| compound | symmetry | functional | magnetization M [μB per atom] |
|---|---|---|---|
| Tl<sub>2</sub>BaSb | P4/mmm | r2SCAN+rVV10 | 0.00 |